DFT results

- lithium cerium uranium selenide (Li₃CeU₂Se₆) (#12): r2SCAN meta-GGA magnetization M 0.00 μB per atom
- C₂₆H₂₈Cl₂CuN₄O₈ (#2): r²SCAN+rVV10 magnetization M 0.01 μB per atom
- lanthanum tin germanide (La₆SnGe₂) (#71): r2SCAN meta-GGA magnetization M 0.26 μB per atom
- rubidium neptunium chloride (RbNpCl₆) (#163): r²SCAN+U magnetization M 0.00 μB per atom
- Fe-Zn-Al compound Fe₂ZnAl (#65): r2SCAN meta-GGA magnetization M 0.00 μB per atom
- Mg2CoWO6 (R3): r²SCAN+U magnetization M 0.00 μB per atom
- barium manganese fluoride (BaMnF₅) (#19): r²SCAN+U magnetization M 0.57 μB per atom
- lutetium plutonium oxide (LuPu₂O₄) (#227): r2SCAN meta-GGA magnetization M 1.57 μB per atom
- hafnium vanadium molybdenum oxide (HfV₂MoO₆) (#146): r²SCAN+U magnetization M 0.00 μB per atom
- manganese tin selenide (Mn₄SnSe₈) (#166): r2SCAN meta-GGA magnetization M 1.08 μB per atom
- CeRhSe3 (Pnma): r2SCAN meta-GGA magnetization M 0.00 μB per atom
- barium titanium tantalum oxide (Ba₃TiTa₂O₉) (#2): r²SCAN+U magnetization M 0.00 μB per atom
- Co-Ni-Pt compound Co₃Ni₂Pt₂ (#12): r2SCAN meta-GGA magnetization M 1.15 μB per atom
- NaLi₃NiTeO₆ (#5): r²SCAN+U magnetization M 0.00 μB per atom
- Hf-Fe-Co compound Hf₈FeCo₂ (#12): r2SCAN meta-GGA magnetization M 0.00 μB per atom
- Ti4ZnBi2 (I4/mcm): r2SCAN meta-GGA magnetization M 0.70 μB per atom
- iron gallium oxide (FeGa₂O₄) (#141): r²SCAN+U magnetization M 0.00 μB per atom
- Zr-Rh-Ir-In compound ZrRhIrIn (#216): r2SCAN meta-GGA magnetization M 0.13 μB per atom
- NaGd(SO₄)₂·H₂O (#154): r2SCAN meta-GGA magnetization M 0.47 μB per atom
- Fe-Ga compound Fe₂Ga (#194): r2SCAN meta-GGA magnetization M 1.73 μB per atom
- Mn2Cu3Sb4 (P63/mmc): r2SCAN meta-GGA magnetization M 0.67 μB per atom
- silver ruthenium chloride (AgRuCl₆) (#148): r2SCAN meta-GGA magnetization M 0.00 μB per atom
- lithium titanium molybdenum oxide (Li₄TiMoO₆) (#5): r²SCAN+U magnetization M 0.00 μB per atom
- yttrium osmium oxide (Y₃Os₂O₁₀) (#2): r2SCAN meta-GGA magnetization M 0.07 μB per atom